r²SCAN predicts that O₄PbSr₃ (space group Pm3̄m) has a frequency of the lowest Γ-point optical mode (negative values denote imaginary frequencies) of -175.9 1/cm.

MACE-MPA-0 (machine-learned potential) gives Ba₂IrO₆ (space group Fm3̄m) a longitudinal acoustic velocity (polycrystalline average) of 3.415 km/s, a transverse wave speed cT in a polycrystalline solid of 1.599 km/s and a θD from elastic constants of 211.7 K.